Simulation summary

Within derived from HSE06, and from the study of doping limits (r2SCAN+rVV10, against HSE06's band edges), Cu2HgGeTe2Se2 (space group C2) is found to have an energy difference between the n-type and p-type doping limits of 0.52 eV.